| crystal | symmetry | case | functional | result |
|---|---|---|---|---|
| α-aluminum trifluoride | R$\bar{3}$c | arsenic substituting for fluorine (As$_{\mathrm{F}}$) | r2SCAN meta-GGA | shortest As–Al bond length, q = -2 2.25 Å; Δr(As) from the lattice site, q = -2 1.05 Å |
| magnesium aluminium oxide spinel | Fd$\bar{3}$m | arsenic substituting for oxygen (As$_{\mathrm{O}}$) | r2SCAN meta-GGA | shortest As–Al bond length, q = -1 2.27 Å; Δr(As) from the lattice site, q = -1 0.45 Å |